With r2SCAN, we obtain for Ga3Sn5 (No. 65) a n(Sn 5p) per atom summed over filled states of 2.2 and a mean energy of the filled tin 5p states measured from the Fermi level of -3.49 eV.

Calculations on V2SiO7 (No. 176) with r2SCAN yield a n(V 3d) per atom summed over filled states of 2.9, a DOS-weighted average of E − E_VBM over occupied V 3d states of -3.33 eV, a n(Si 3p) per atom summed over filled states of 0.8, a DOS-weighted average of E − E_VBM over occupied Si 3p states of -5.12 eV, a n(O 2p) per atom summed over filled states of 4.8 and a DOS-weighted average of E − E_VBM over occupied O 2p states of -2.45 eV.

With r2SCAN, we obtain for Ti10Si3As3 (No. 189) a n(Ti 3d) per atom summed over filled states of 3.0, a mean energy of the filled titanium 3d states measured from the Fermi level of -1.89 eV, a n(Si 3p) per atom summed over filled states of 3.2, a mean energy of the filled silicon 3p states measured from the Fermi level of -3.24 eV, a n(As 4s) per atom summed over filled states of 1.5 and a mean energy of the filled arsenic 4s states measured from the Fermi level of -12.42 eV.

Calculations on YPdPt2Ga2 (No. 164) with r2SCAN yield a n(Y 4d) per atom summed over filled states of 1.9, a mean energy of the filled yttrium 4d states measured from the Fermi level of -2.86 eV, a n(Pd 4d) per atom summed over filled states of 9.3, a mean energy of the filled palladium 4d states measured from the Fermi level of -3.20 eV, a n(Pt 5d) per atom summed over filled states of 9.0 and a mean energy of the filled platinum 5d states measured from the Fermi level of -3.67 eV.